First-principles data

With PET-OMat-S (machine-learned potential), we obtain for V2AlN [R-3m] (remark: without LO-TO splitting) a highest Γ-point phonon frequency of 596 cm^-1.
Calculations on WRuNiSi3 [R3m] with MACE-MPA-0 (machine-learned potential) (remark: without LO-TO splitting) yield a highest Γ-point phonon frequency of 308 cm^-1.